HgPbSeTe (R3m); LAK (remark: doubtful: it includes the strain energy of another functional's geometry); E_form -0.25 eV per atom
AlAsInSb (R3m); r²SCAN; near-Fermi-level density of states (DOS, window half-width ≈ 0.2 eV) 0.019 states/eV per atom
AlTa (P4/mmm); WC; near-Fermi-level density of states (DOS, window half-width ≈ 0.2 eV) 0.383 states/eV per atom; average Fermi velocity 6.039 10⁵ m/s; total energy with respect to the CuPt structure type -168.0 meV atom⁻¹
AlInN2 (P-4m2), using the GaAlN2 cell parameters; PBEsol; C13 287.6 GPa; C33 328.1 GPa; C44 82.52 GPa; VRH Poisson's ratio 0.408; polycrystalline longitudinal sound velocity 7.734 km/s; shear sound speed (polycrystalline) 3.046 km/s